With r²SCAN + T-matrix and Boltzmann transport, we obtain for a Cr dopant on a Ga site in cubic GaP (charge -1, 4 unpaired electrons, no free-carrier scattering, 1e20 defects/cm³) (remark: this method missed its lab check on dopants that give free carriers; the defect's scattering is probably a little low; leaves out scattering by the defect's spin or reorientation; rough, as its electronic state depends on the k-points) an average phonon-defect scattering rate at 0.5 THz due to force-constant changes only of 1.0 ns⁻¹, an average phonon-defect scattering rate at 1 THz due to force-constant changes only of 77 ns⁻¹, an average phonon-defect scattering rate at 1.5 THz due to force-constant changes only of 200 ns⁻¹, an average phonon-defect scattering rate at 2 THz due to force-constant changes only of 140 ns⁻¹ and an average phonon-defect scattering rate at 3 THz due to force-constant changes only of 69 ns⁻¹.
With HSE06 (partly with r²SCAN force constants) + T-matrix and Boltzmann transport, we obtain for a N interstitial defect in bixbyite In₂O₃ (Ia3̄) (charge +3, no free-carrier scattering, 1e20 defects/cm³) (remark: the same calculation in r2SCAN missed its lab check on dopants that give free carriers; the defect's scattering is probably a little low; rough, as an atom is too loosely held to be harmonic) an average phonon-defect scattering rate at 0.5 THz due to force-constant changes only of 0.15 ns⁻¹, an average phonon-defect scattering rate at 1 THz due to force-constant changes only of 2.3 ns⁻¹, an average phonon-defect scattering rate at 1.5 THz due to force-constant changes only of 12 ns⁻¹, an average phonon-defect scattering rate at 2 THz due to force-constant changes only of 43 ns⁻¹, an average phonon-defect scattering rate at 3 THz due to force-constant changes only of 120 ns⁻¹ and an average phonon-defect scattering rate at 4 THz due to force-constant changes only of 110 ns⁻¹.